copper (space group Fm3̄m), (111) face; r2SCAN+rVV10; surface energy: 1.9 J/m² [expt.: Cu (fcc, Fm-3m): mean surface energy = 1.7 J/m²]
spinel CuAl₅S₈, (310) face; r2SCAN; surface energy: 0.6 J/m²
GdY₃Fe₄O₁₂ (space group Pm), (121̄) face; r2SCAN; surface energy: 1.3 J/m²
ordered Cs₀.₅K₀.₅ClO₄ (space group P2₁/m), (100) face; r2SCAN (remark: perhaps lowered by a distortion); surface energy: 0.1 J/m²
Lu₂Fe₃Al (space group R3̄m), (0001) face; r2SCAN; surface energy: 1.8 J/m²
YHf₂B₆ (space group P6/mmm), (101̄3) face; r2SCAN; surface energy: 2.7 J/m²
Ba₂Sb₂O₇ (space group Imma), (110) face; r2SCAN+rVV10 (remark: may be polar); surface energy: 1.3 J/m²
PaOs (space group Cmcm), (111) surface; r2SCAN; surface energy: 1.6 J/m²
BaTbAgTe₃ (space group Cmcm), (010) face; r2SCAN; surface energy: 0.5 J/m²
BaRh₆B₄ (space group P6/mmm), (303̄1) face; r2SCAN; surface energy: 1.6 J/m²
Fe₂Co₅Sn (space group Pbam), (201) face; r2SCAN; surface energy: 1.8 J/m²
Sc₄AsS₂ (space group Cmcm), (023) face; r2SCAN; surface energy: 1.0 J/m²
HfTiW4 (space group F-43m), (210) surface; PBEsol; surface energy: 3.4 J/m²
Sr2MgWO6 (space group P21/c), (111) surface; r2SCAN; surface energy: 1.3 J/m²
spinel CdAl2O4 (space group Fd-3m), (100) surface; r2SCAN; surface energy: 1.4 J/m²
TiRhCu₂ (space group I4/mmm), (111) face; r2SCAN+rVV10; surface energy: 2.4 J/m²
SbTe₂ (space group P3̄m1), (101̄1) face; rev-vdW-DF2; surface energy: 0.3 J/m²
AgMg₂InS₄ (space group Cm), (001) face; r2SCAN; surface energy: 0.5 J/m²
ScRuP (space group Pnma), (210) face; r2SCAN; surface energy: 1.8 J/m²
SnGe₂O₆ (space group C2/c), (310) face; r2SCAN (remark: perhaps lowered by a distortion); surface energy: 1.0 J/m²
Ag₂CdGeTe₃Se (space group P1), (010) face; r2SCAN; surface energy: 0.3 J/m²
Co₁₃Ir₂ (space group P1̄), (12̄1) face; r2SCAN; surface energy: 2.3 J/m²
selenium hexafluoride (space group R3̄), (112̄6) face; r2SCAN+rVV10; surface energy: 0.1 J/m²
AgIn2 (space group Fm-3m), (331) surface; r2SCAN; surface energy: 0.6 J/m²
Nb3Rh (space group Pm-3n), (110) surface; r2SCAN+rVV10; surface energy: 3.1 J/m²
Pt₅In₂ (space group Cccm), (010) face; r2SCAN; surface energy: 1.4 J/m²
YPt₂In (space group P6₃/mmc), (213̄0) face; r2SCAN; surface energy: 1.4 J/m²
Hf5NiSn3 (space group P63/mcm), (11-20) surface, no spin; r2SCAN; surface energy: 1.6 J/m²
Mg₇Au₂In (space group I4/mmm), (116) face; r2SCAN; surface energy: 0.8 J/m²
FeCo₄Ga (space group P3m1), (101̄1) face; r2SCAN; surface energy: 2.3 J/m²
Mg₅CdO₆ (space group C2/m), (101̄) face; r2SCAN; surface energy: 1.0 J/m²
TiCo₂B₄ (space group Immm), (114) face, nonmagnetic calculation; r2SCAN; surface energy: 3.0 J/m²